First-principles data

Crystal & Space group & Case & Method & Bader charge of He (on the lowest site near the fault's middle) [e] & Shortest He-Si distance (on the lowest site near the fault's middle) [Å] \\
\hline
hexagonal silicon carbide & P6$_3$mc & interstitial helium atom at a (0001) single Shockley fault (1SSF) with (3,1) stacking, 4H, Zhdanov sequence towards the Si face, q = 0 & r²SCAN (VASP) & -0.1 & 2.010 \\